LAK ΔSCF on r2SCAN geometries run on a-In–Ga–Zn–O with cation ratio In:Ga:Zn = 1:2:1, Ga atom (with a share of the trapped electrons; neighbours O at 1.84, 1.86 and 1.89 Å; nearest metal In at 2.67 Å; 4.7 Å from the defect) at interstitial H (charge -1; as a hydroxyl; nearest metals Ga at 2.4 Å, In at 2.5 Å, Ga at 3.0 Å, In at 3.3 Å and Ga at 3.3 Å) (remark: not checked against measurements; a learned potential made the glass; metals trap two of the electrons, and in HSE06 such forms are almost never as stable as charge +1; includes a lasting rearrangement of the glass; without the cell's charged background, about 0.2 eV higher per unit of positive charge) finished: Ga 2p XPS binding energy shift vs. the mean over Ga atoms in the defect-free film = -0.23 eV
r2SCAN+rVV10 run on clean Si(001)-2×1, with one Ga atom in the nearest like top site that isn't bonded to the site, reaction BH3(g) → BH2* + H* (dissociative adsorption) at the two atoms of one dimer (bare Si and bare Si), 2.36 nm² cell (remark: this method missed its lab check on barriers) finished: E_a from the adsorbed state = 0.08 eV, TS energy vs. separated reactants = -2.11 eV, reverse activation energy = 0.04 eV
PBE0-D3(BJ)//ωB97X-D3(BJ) run on vapor-phase elimination of atomic F from IrF(CO)₃ to give Ir(CO)₃ (remark: not checked against measurements) finished: bond strength (BDE, 0 K) = 4.53 eV
DFT-r2SCAN run on copper dialuminide in I4/mcm, cobalt substituting for copper, rich conditions defined by equilibrium with the elemental solids or by vacancy formation energies falling to zero, other intermetallic or compound phases disregarded (remark: not checked against measurements) finished: defect formation energy of dissolved Co, Cu-rich chemical potentials, bulk Co reference = -0.53 eV, defect formation energy of dissolved Co, Al-rich chemical potentials, bulk Co reference = -1.01 eV
LAK on r2SCAN geometries run on non-crystalline In₂O₃, In atom (bonded to 6 O; to 5 O without the defect; 3.65 Å from the defect) at an O vacancy holding one H (charge -1; as H on metal; the missing O was bonded to 3 In; nearest metals In at 1.8 Å, In at 1.9 Å, In at 2.2 Å, In at 3.5 Å and In at 3.5 Å) (remark: such values missed their lab check, which had only other elements; a learned potential made the glass; it may ionize in a larger cell; metals trap two of the electrons, and in HSE06 such forms are almost never as stable as charge +1) finished: QCC C_Q for In-115 = -158 MHz
r2SCAN-D4//ωB97X-D3(BJ) run on the gas-phase dissociative electron attachment e⁻ + SnH3(NHtBu) → SnH2(NHtBu) + H⁻ (remark: not checked against measurements) finished: 0 K thermochemical limit for the reaction = 2.19 eV
DFT-r2SCAN run on Ce-substituted Pca2₁ HfO₂, 6.25% of cation sites, (111)-oriented film at 0% epitaxial strain, biaxial, one Hf₃₀Ce₂O₆₄ special quasirandom structure, uniform switching in which polar layers become spacers and vice versa (remark: not checked against measurements) finished: ΔE(reversed − initial), same dopant site occupancy = 0.0 meV per formula unit, spontaneous polarization P_s (half the switched charge along c) = 49.4 μC/cm²
PBE0-D3(BJ)/SMD//B3LYP-D4 run on aqueous cleavage of the Si-O bond of Si(OH)3-OGe(OH)3 (a cluster model of SiGe's oxide) by water (helped by H3PO4), plus 3 explicit H2O, etchant conc. 1 M, proceeding associatively (remark: this method missed its lab check; in ωB97M-V/SMD it lies below a neighboring minimum, so is no barrier from that side) finished: G(TS1) − G(separated reactants) for Si–O formation at 25 °C = 58.7 kJ mol⁻¹